First-principles data

compound  symmetry  system  functional  remark  result
BN  F-43m  vanadium dopant on a B site, charge -1, spin 3/2, about C3v symmetry, nucleus: N with 4 B at 1.53 to 1.57 Å, 4.03 Å from the atom with the most spin, mean of 3 alike  DD-PBE0 on HSE06 geometries  -  isotropic part of the nitrogen-14 hyperfine tensor 4.29 MHz; nitrogen-14 anisotropic hyperfine parameter (A∥ − a)/2 0.17 MHz; ¹⁴N nuclear quadrupole coupling constant -0.53 MHz; integrated spin magnetization in the atom's Voronoi volume 0.009 electrons
single Co adatom on Ta(110) with 0.25 ML Zr substituted into the top layer  -  -  transition-state theory on RPBE with r2SCAN+rVV10's prefactor  not checked against measurements; functionals disagree on its spin; the added element's arrangement is assumed  rate constant k_hop(25 °C) per path, easiest direction 3.8e-05 s⁻¹; rate constant k_hop(100 °C) per path, easiest direction 0.10 s⁻¹; rate constant k_hop(250 °C) per path, easiest direction 820 s⁻¹; rate constant k_hop(400 °C) per path, easiest direction 120000 s⁻¹
SiClOCH(CH3)2 on the mixed silicon/titanium-terminated Ti5Si3 (0001) surface  -  -  rev-vdW-DF2  the program warned about an electronic state  q_Bader(ads) -0.94 e; ΔΦ_ads at an area of 1.44 nm² per adsorbate -0.30 eV; highest-frequency harmonic mode of the adsorbate 3020 1/cm
an O vacancy in amorphous InGaZnO4 (cooled at 270 K/ps)  -  168-atom sample no. 8  HSE06 + transition-state theory with r2SCAN prefactors  a learned potential made the glass; not checked against measurements; corrected for the glass's own relaxation  log10 D (cm²/s) at 100 °C, EF at the CBM, with trapping in charge state 0 -17.6; log10 D (cm²/s) at 200 °C, EF at the CBM, with trapping in charge state 0 -14.2; log10 D (cm²/s) at 300 °C, EF at the CBM, with trapping in charge state 0 -12.0; log10 D (cm²/s) at 400 °C, EF at the CBM, with trapping in charge state 0 -10.5